First-principles data

According to r2SCAN+rVV10, LiBiS2 (I4_1/amd) has a volume of 21.3 Å³ per atom.
At the r²SCAN level, Sr2AgScO4 (P2_1/c) shows a static permittivity that screens a point charge of 16.6.
According to r²SCAN, the (102) surface of YRuIn5 (P4/mmm) has a work function of 4.02 eV.
According to DD-r2SCANH with spin-orbit coupling, ZnBe2Te3 (Cc) has an excess of the least direct gap over the band gap by DD-r2SCANH of 0.50 eV.